Calculated properties

the reaction AlI3* → AlI2* + I* on Al/Rh-terminated RhAl(110) precovered with 4.9 I per nm² (1.01 nm² cell) was studied in optB88-vdW//rev-vdW-DF2 (remark: the same calculation in rev-vdW-DF2 missed its lab check on clean surfaces' barriers; an adsorbed state may be short-lived; the barrier may be too high, as the path starts above the reactants' lowest state; no saddle, and the path may rise further), where its E_a along the proposed path (from the adsorbed reactant) equals 0.43 eV.

Within r²SCAN+rVV10, the reaction Si-O + H2 → Si-H + H-O of one molecule with one Si-O bond in borosilicate glass with four B to 15 Si (modelled as Si30B8O72) (at one 1.63 Å bond picked as typical, with the attacked Si bonded to 4 O, and the leaving O to 2 Si at an angle of 126° to the bond, before the molecule comes) (remark: the glass is a bond-switching model) is found to have a Bader charge on the attacked Si atom of 3.26 e and a net Bader charge on the departing O of -1.63 e.

Within a mean-field microkinetic model on RPBE//rev-vdW-DF2 (worse than guessing on published processes), thermal ALD of TaN on N-terminated ε-TaN(10-11) from TaBr5, then H2, then NH3 (doses: 10 Pa for 2 s then 100 Pa for 10 s then 100 Pa for 10 s, with 5 s purges) (remark: this model missed its lab check; the model lacks some of a nitride's states, so a lack of growth may be false; no growth of TaN; that may be false, as this functional puts deposition too far uphill) is found to have a net number of N atoms deposited per unit area per cycle at 100 °C of 0.00 atoms/nm², a net number of Ta atoms deposited per unit area per cycle at 100 °C of 0.00 atoms/nm², a net number of N atoms deposited per unit area per cycle at 200 °C of 0.00 atoms/nm², a net number of Ta atoms deposited per unit area per cycle at 200 °C of 0.00 atoms/nm², a net number of N atoms deposited per unit area per cycle at 300 °C of 0.00 atoms/nm² and a net number of Ta atoms deposited per unit area per cycle at 300 °C of 0.00 atoms/nm².

W_Ga with added H near the a-Al2O3/a-InGa3Zn2O8 interface (0.6 Å into the amorphous InGa3Zn2O8 from interface 1) was studied in HISS (remark: one site in one model; includes a wider rearrangement of the stack; an unsure charge correction; the passivant doesn't stay bonded at the defect; its depth differs with its charge; not checked against measurements), where its passivation reaction energy referenced to H2 molecules, with the Fermi level at mid-gap of amorphous InGa3Zn2O8 (negative = exothermic) equals -2.01 eV.